{"formula": "Cu2ZnSiS4", "sg": "Pmn21", "xc": "DFT-r2SCAN", "hole Fröhlich coupling constant": 0.70, "electron polaron coupling constant α": 0.35}
{"formula": "InGeTe3", "sg": "#162", "xc": "DFT-r2SCAN", "hole Fröhlich coupling constant": 0.60, "electron polaron coupling constant α": 0.52}
{"formula": "zinc-blende CdTe", "sg": "F-43m", "xc": "DFT-r2SCAN", "hole Fröhlich coupling constant": 0.72, "electron polaron coupling constant α": 0.30}
{"formula": "anti-ReO3 copper(I) nitride", "xc": "DFT-r2SCAN", "hole Fröhlich coupling constant": 0.020, "electron polaron coupling constant α": 0.014}